First-principles data

diamond cubic Si, Se substitutional (SeSi), charge +1, spin 1/2, about Td symmetry, nucleus: Si with 3 Si at 2.34 Å and 1 Se at 2.53 Å, with the most spin, mean of 4 alike | PBEsol on HSE06 geometries (remark: the isotropic part lacks core polarization) | isotropic HFCC of ²⁹Si -16.1 MHz | ²⁹Si dipolar hyperfine coupling T (A∥ = a_iso + 2T) -10.5 MHz
4H-SiC, complex formed by a F atom occupying a C lattice site and a Si vacancy (FC–VSi), 4H polytype, charge +1, spin 1, on the hexagonal site of Si and the quasi-cubic site of C, about Cs symmetry, nucleus: Si with 4 C at 1.83 to 1.91 Å, 1.83 Å from the atom with the most spin, mean of 2 alike, the higher in isotropic coupling's size of 2 such | DFT-HSE06 (remark: the isotropic part lacks core polarization) | isotropic HFCC of ²⁹Si 12.9 MHz | ²⁹Si dipolar hyperfine coupling T (A∥ = a_iso + 2T) 0.11 MHz